Pb<sub>2</sub>SSe (space group R-3m), (0001) in-plane biaxial strain of +0.75% by PET-MAD-S 1.6 (machine-learned potential) → volume per atom 28 Å^3/atom
Cd<sub>4</sub>HgZnS<sub>6</sub> (space group Cm), at a pressure of 4 GPa by HSE06@PBE → calculated lowest direct bandgap 1.828 eV
β-BiI (space group C2/m), uniaxial [100] strain of +1% by PBE+D3(BJ) → ΔE vs. the undeformed cell 0.168 meV per atom, uniaxial stress (tension positive) 0.131 GPa
Li<sub>2</sub>ClBr (space group R-3m), under +2.25% shear between [1-100] and [0001] by GW (G0W0 from PBE) → calculated lowest direct bandgap 7.340 eV
Hg<sub>2</sub>TeS (space group Fmmm) by r2SCAN → volume per atom 26 Å^3/atom
ScInCS (space group P3m1) by LDA → electron effective mass m* 1.28 mₑ
In<sub>2</sub>PN (space group P-4m2) by PBE → volume per atom 21 Å^3/atom
cubic NaNbO<sub>3</sub> by LDA → crystal density 4.537 g/cm³, average nearest-neighbor distance 2.119 Å, lattice parameter along the a axis 3.915 Å, ⟨d⟩ from the Nb site to its 6 NNs 1.957 Å; vs experiment: a = 3.93 Å (phase I, cubic perovskite, approximate value); NaNbO3 (orthorhombic, Pbcm): density = 4.55 g/cm³
rock-salt NbN by PBEsol → electronic density of states near the Fermi level (within about 0.2 eV) 0.431 states/eV per atom, average Fermi velocity 9.019 10⁵ m/s
zinc-blende GaP, uniaxial [110] strain of -1% by LDA → electron effective mass m* 0.30 mₑ; vs experiment: GaP (F-43m): electron mass = 0.25 m_e (n-type, cyclotron mass, B along [100], pulsed-field cyclotron resonance)
CaCl<sub>2</sub>, 2D sheet, uniaxially strained in-plane by +1.5%, normal to a shortest lattice vector by r2SCAN+D3(BJ) → electron affinity 2.1 eV
MgCdSe<sub>2</sub> (space group P3m1), (11-20) in-plane biaxial strain of -0.75% by PET-OMat-S (machine-learned potential) → volume per atom 28 Å^3/atom